Computed values

When Mg at an Ti site in a-Ti47N33O20 (avg. over sites) is calculated with r2SCAN (remark: not checked against measurements; a learned potential made the glass; sites were chosen for an easy hop of the host's atom), the binding energy of the solute–V_Ti pair at neighbouring sites (positive = bound) is 0.11 eV and the excess activation energy of vacancy-mediated hopping over Ti's own (hop barrier difference less vacancy binding) is -0.73 eV.
When Nb at an Ti site in a-Ti42Si8N50 (avg. over sites) is calculated with RPBE on r2SCAN geometries (remark: not checked against measurements; a learned potential made the glass; sites were chosen for an easy hop of the host's atom), the binding energy of the solute–V_Ti pair at neighbouring sites (positive = bound) is 0.04 eV and the migration barrier into a neighboring Ti vacancy is 1.20 eV.